TiTaMoRh (F-43m), Fe substituting for Mo, 1 in 8 by r²SCAN => substitutional energy 0.7 eV
RuI3 (P-31m) by r2SCAN+D3(BJ) => cell volume per atom 33 Å³/atom
CsPbAs (Cm), K substituting for Cs, 1 in 12 by PBEsol => substitutional energy 0.1 eV
rhombohedral bismuth selenide (R-3m), scandium substitutional on bismuth, Sc doping level: 25% by r2SCAN+rVV10 => unit cell dimension a 4.066 Å, mean distance between the dopant and its 6 nearest neighbours 2.766 Å, relative change in volume per atom -3.979 %
Y4PdGa12 (Im-3m), neutral N interstitial, 34-atom cell, from the pure elements by optPBE-vdW (remark: doubtful: it includes the strain energy of another functional's geometry) => formation enthalpy 0.6 eV
Cu2CdGeS3Te (Cm) by HSE06 => calculated direct band gap 1.265 eV
Mg2SeS (P-4m2) by PET-OMat-S (machine-learned potential) => bulk modulus K 49 GPa
Ga4PAs2Sb (P-42m) by HSE06 => calculated widest gap in the density of states around EF 0.860 eV, calculated energy gap between occupied and unoccupied states 0.860 eV